formula	space group	case	theory	frequency at 50% cumulative lattice thermal conductivity [cm⁻¹]	frequency at 90% cumulative lattice thermal conductivity [cm⁻¹]
ZnV2O6	Pbcn	at 300 K	r2SCAN meta-GGA	74	290
La2PN	P2/c	at 600 K	r2SCAN meta-GGA	38	127
CeTi2O6	C2/c	at 300 K	r2SCAN meta-GGA	61	280
Ca2NbWO6	P2_1/c, #14	T = 600 K	r2SCAN+U	71	227
Ge2ON2	Cmc2_1, #36	T = 600 K	r2SCAN meta-GGA	68	182
YAl3N4	Cm, #8	T = 600 K	r2SCAN meta-GGA	114	345
SrAcAl3O7	Cmm2, #35	T = 600 K	r2SCAN meta-GGA	56	388
nickel selenate	Cmcm, #63	T = 300 K	r2SCAN+U	77	186